DFT results

DFT (LDA) predicts that the (001) surface of Ba2Mg2ScBi4 (space group C2/m) (7.2 Å film) (remark: doubtful: it includes the strain energy of another functional's geometry) has a surface energy γ of 0.6 J m-2.
PET-OMat-S (machine-learned potential) gives Hf6ReW2Pt3 (space group Cmmm) a volume per atom of 18 A^3/atom.
DFT-r2SCAN gives Sr$_{2}$Ga$_{3}$ (space group Cmcm, orthorhombic) a heat of formation of -0.6 eV atom⁻¹.
DFT (LDA) predicts that NbV5IrAu (space group Pmm2) (remark: doubtful: it includes the strain energy of another functional's geometry) has an alloy formation enthalpy from the Pm$\bar{3}$ parent compounds V$_{6}$IrAu and Nb$_{6}$IrAu of 38.09 meV atom⁻¹.
rev-vdW-DF2 predicts that NiCuAl$_{4}$ (space group P$\bar{3}$m1, trigonal) has a near-Fermi-level density of states (DOS, window half-width ≈ 0.2 eV) of 0.356 states/eV per atom.
SevenNet-l3i5 (machine-learned potential) predicts that LaIrSbO (space group P4/nmm) has an arithmetic mean of the Voigt and Reuss shear moduli of 21.81 GPa, a VRH-averaged elastic modulus E of 59.69 GPa, a C11 of 130.8 GPa, a C12 of 89.79 GPa, a C13 of 58.58 GPa and a C33 of 70.59 GPa.
DFT-PBEsol predicts that a neutral H interstitial in TaWIr6 (space group P-6m2) (24-atom cell) has a near-Fermi-level density of states (DOS, window half-width ≈ 0.4 eV) of 0.448 states/eV per atom.
SevenNet-0 (machine-learned potential) predicts that Mg$_{6}$MnGa$_{2}$ (space group P$\bar{6}$2m, hexagonal) (remark: not the ground state) has an arithmetic mean of the Voigt and Reuss shear moduli of 13.98 GPa, a VRH-averaged elastic modulus E of 37.61 GPa, a C11 of 64.45 GPa, a C12 of 31.56 GPa, a C13 of 29.30 GPa and a C33 of 57.32 GPa.
DFT-HSE06 predicts that the point defect Ti$_\text{Sc}$ (site 1 of 3) in YSc$_{3}$Cu$_{4}$ (space group P4/mmm, tetragonal) (sublattice concentration 1/12) has a near-Fermi-level density of states (DOS, window half-width ≈ 0.4 eV) of 0.580 states/eV per atom.
DFT-HSE06 gives a neutral N vacancy in Ti2NAs (space group P63/mmc) (32-atom cell, from the pure elements) (remark: doubtful: it includes the strain energy of another functional's geometry) an E$_{form}$ of 4.4 eV.
BEEF-vdW gives V3Ru4Ni (space group I4/mmm) (remark: doubtful: it includes the strain energy of another functional's geometry) a heat of formation of -0.2 eV atom⁻¹.
SevenNet-0 (machine-learned potential) predicts that the (010) surface of La3Ga3Ge (space group Imm2) (4.4 Å film) has a surface energy γ of 0.8 J m-2.